Computed values

initially bare Cu(111), then modified (added H: 13.7 per nm²), recoil ejection of CuH from the surface, kick along the outward normal to the group CuH as a whole with ligands that it shared with its neighbours, which has 9 Cu-Cu, 2 Cu-H and 2 H-Cu bonds to the surface and whose Cu lies 0.79 Å below the highest atom, 0.66 nm² cell at 0 K by r²SCAN -> mean length of its Cu–Cu bonds with the surface prior to the kick 2.58 Å, mean d_Cu-H to the surface prior to the kick 1.74 Å, mean d_H-Cu to the surface prior to the kick 1.69 Å, Cu-H interatomic distance within the group, before the kick 1.74 Å, pre-recoil total Bader charge of the fragment 0.00 e, Bader charge on the kicked Cu atom before the kick 0.25 e